First-principles data

Within DFT-PBE, a neutral vacancy on the N sublattice (V_{N}) (site 1 of 4) in trigonal InAl₃N₄ (space group P3m1) (calculated in a cell of 32 atoms) (remark: doubtful) is found to have a total spin magnetic moment of the cell of 0.406 μB and a maximum site-projected spin moment of 0.014 μB.